{"compound": "VCr2Te4", "space_group": "C2/m", "method": "r2SCAN+rVV10", "mean ε2 of the transitions between bands from 800 to 2500 nm": 13.2, "mean absorption of a small sphere in water from 700 to 1350 nm [μm² per μm³]": 6.3, "mean absorption of a small sphere in water from 400 to 700 nm [μm² per μm³]": 11.4}
{"compound": "FeCo2B", "space_group": "Pnma", "method": "r2SCAN", "mean ε2 of the transitions between bands from 800 to 2500 nm": 50.8, "mean absorption of a small sphere in water from 700 to 1350 nm [μm² per μm³]": 3.9, "mean absorption of a small sphere in water from 400 to 700 nm [μm² per μm³]": 13.2}
{"compound": "RhTaP", "space_group": "Pnma", "method": "r2SCAN", "mean ε2 of the transitions between bands from 800 to 2500 nm": 24.6, "mean absorption of a small sphere in water from 700 to 1350 nm [μm² per μm³]": 4.4, "mean absorption of a small sphere in water from 400 to 700 nm [μm² per μm³]": 10.6}
{"compound": "ScNiSn", "space_group": "Pnma", "method": "r2SCAN", "mean ε2 of the transitions between bands from 800 to 2500 nm": 20.8, "mean absorption of a small sphere in water from 700 to 1350 nm [μm² per μm³]": 6.7, "mean absorption of a small sphere in water from 400 to 700 nm [μm² per μm³]": 15.7}
{"compound": "Pd4CaTe2", "space_group": "P4_2/mnm", "method": "r2SCAN", "mean ε2 of the transitions between bands from 800 to 2500 nm": 17.7, "mean absorption of a small sphere in water from 700 to 1350 nm [μm² per μm³]": 6.0, "mean absorption of a small sphere in water from 400 to 700 nm [μm² per μm³]": 18.6}
{"compound": "CoTmGe2", "space_group": "Cmcm", "method": "r2SCAN", "mean ε2 of the transitions between bands from 800 to 2500 nm": 22.5, "mean absorption of a small sphere in water from 700 to 1350 nm [μm² per μm³]": 8.1, "mean absorption of a small sphere in water from 400 to 700 nm [μm² per μm³]": 15.2}
{"compound": "NbNiSr2O6", "space_group": "I4/m", "method": "r2SCAN", "mean ε2 of the transitions between bands from 800 to 2500 nm": 3.4, "mean absorption of a small sphere in water from 700 to 1350 nm [μm² per μm³]": 6.4, "mean absorption of a small sphere in water from 400 to 700 nm [μm² per μm³]": 5.8}
{"compound": "Ga3Pd5La2", "space_group": "Ibam", "method": "r2SCAN", "mean ε2 of the transitions between bands from 800 to 2500 nm": 41.9, "mean absorption of a small sphere in water from 700 to 1350 nm [μm² per μm³]": 5.5, "mean absorption of a small sphere in water from 400 to 700 nm [μm² per μm³]": 20.0}
{"compound": "Ca7Sb3N2", "space_group": "I4/mmm", "method": "r2SCAN", "mean ε2 of the transitions between bands from 800 to 2500 nm": 6.3, "mean absorption of a small sphere in water from 700 to 1350 nm [μm² per μm³]": 10.4, "mean absorption of a small sphere in water from 400 to 700 nm [μm² per μm³]": 2.7}
{"compound": "BaMgIn3", "space_group": "I-4m2", "method": "r2SCAN", "mean ε2 of the transitions between bands from 800 to 2500 nm": 25.8, "mean absorption of a small sphere in water from 700 to 1350 nm [μm² per μm³]": 5.2, "mean absorption of a small sphere in water from 400 to 700 nm [μm² per μm³]": 13.4}
{"compound": "Co7Fe9", "space_group": "Pm-3m", "method": "r2SCAN", "mean ε2 of the transitions between bands from 800 to 2500 nm": 20.2, "mean absorption of a small sphere in water from 700 to 1350 nm [μm² per μm³]": 5.9, "mean absorption of a small sphere in water from 400 to 700 nm [μm² per μm³]": 13.4}
{"compound": "Y12Co6Bi", "space_group": "Im-3", "method": "r2SCAN", "mean ε2 of the transitions between bands from 800 to 2500 nm": 29.3, "mean absorption of a small sphere in water from 700 to 1350 nm [μm² per μm³]": 4.8, "mean absorption of a small sphere in water from 400 to 700 nm [μm² per μm³]": 13.7}
{"compound": "A15 BiNb3", "method": "r2SCAN+rVV10", "mean ε2 of the transitions between bands from 800 to 2500 nm": 48.3, "mean absorption of a small sphere in water from 700 to 1350 nm [μm² per μm³]": 3.58, "mean absorption of a small sphere in water from 400 to 700 nm [μm² per μm³]": 9.8}
{"compound": "InZr4C3", "space_group": "P6_3/mmc", "method": "r2SCAN", "mean ε2 of the transitions between bands from 800 to 2500 nm": 24.2, "mean absorption of a small sphere in water from 700 to 1350 nm [μm² per μm³]": 5.4, "mean absorption of a small sphere in water from 400 to 700 nm [μm² per μm³]": 14.8}
{"compound": "rock-salt ZrC", "method": "r2SCAN", "mean ε2 of the transitions between bands from 800 to 2500 nm": 25.1, "mean absorption of a small sphere in water from 700 to 1350 nm [μm² per μm³]": 6.4, "mean absorption of a small sphere in water from 400 to 700 nm [μm² per μm³]": 15.7}
{"compound": "Ag8Pd4Ba", "space_group": "I4/mmm", "method": "r2SCAN", "mean ε2 of the transitions between bands from 800 to 2500 nm": 34.3, "mean absorption of a small sphere in water from 700 to 1350 nm [μm² per μm³]": 5.7, "mean absorption of a small sphere in water from 400 to 700 nm [μm² per μm³]": 26.1}
{"compound": "CuSc3", "space_group": "Pnma", "method": "r2SCAN", "mean ε2 of the transitions between bands from 800 to 2500 nm": 31.5, "mean absorption of a small sphere in water from 700 to 1350 nm [μm² per μm³]": 4.6, "mean absorption of a small sphere in water from 400 to 700 nm [μm² per μm³]": 18.6}
{"compound": "In3Se2", "space_group": "R-3m", "method": "r2SCAN+rVV10", "mean ε2 of the transitions between bands from 800 to 2500 nm": 17.1, "mean absorption of a small sphere in water from 700 to 1350 nm [μm² per μm³]": 7.3, "mean absorption of a small sphere in water from 400 to 700 nm [μm² per μm³]": 10.8}
{"compound": "Rh6SrSi4", "space_group": "P-6m2", "method": "r2SCAN", "mean ε2 of the transitions between bands from 800 to 2500 nm": 30.2, "mean absorption of a small sphere in water from 700 to 1350 nm [μm² per μm³]": 4.4, "mean absorption of a small sphere in water from 400 to 700 nm [μm² per μm³]": 14.8}
{"compound": "β-MnB", "method": "r2SCAN", "mean ε2 of the transitions between bands from 800 to 2500 nm": 38.9, "mean absorption of a small sphere in water from 700 to 1350 nm [μm² per μm³]": 3.7, "mean absorption of a small sphere in water from 400 to 700 nm [μm² per μm³]": 14.2}
{"compound": "RhPrCa2", "space_group": "Pnma", "method": "r2SCAN", "mean ε2 of the transitions between bands from 800 to 2500 nm": 33.2, "mean absorption of a small sphere in water from 700 to 1350 nm [μm² per μm³]": 6.3, "mean absorption of a small sphere in water from 400 to 700 nm [μm² per μm³]": 21.7}
{"compound": "AuRhCa4", "space_group": "C2/c", "method": "r2SCAN", "mean ε2 of the transitions between bands from 800 to 2500 nm": 32.6, "mean absorption of a small sphere in water from 700 to 1350 nm [μm² per μm³]": 6.5, "mean absorption of a small sphere in water from 400 to 700 nm [μm² per μm³]": 35.5}
{"compound": "SnCu2Pt5", "space_group": "Pbam", "method": "r2SCAN", "mean ε2 of the transitions between bands from 800 to 2500 nm": 58.9, "mean absorption of a small sphere in water from 700 to 1350 nm [μm² per μm³]": 3.3, "mean absorption of a small sphere in water from 400 to 700 nm [μm² per μm³]": 17.3}
{"compound": "Ti3GaN2", "space_group": "P6_3/mmc", "method": "r2SCAN", "mean ε2 of the transitions between bands from 800 to 2500 nm": 46.1, "mean absorption of a small sphere in water from 700 to 1350 nm [μm² per μm³]": 3.4, "mean absorption of a small sphere in water from 400 to 700 nm [μm² per μm³]": 18.2}